NdNi2Ge2 in I4/mmm, (100) surface / r²SCAN (remark: on (100), nearest to Ni) / energy of CH4's fragments side by side in r2SCAN -0.59 eV
GdPd2Al3 (10-10) surface in P6/mmm, No. 191 / r²SCAN / energy of CH4's fragments side by side in r2SCAN -0.47 eV / adsorption energy of whole CH4 in r2SCAN -0.17 eV
LuIrGe2 (001) surface in Immm, No. 71 / r²SCAN (remark: on (001), nearest to Ge and Lu) / energy of CH4's fragments side by side in r2SCAN 0.15 eV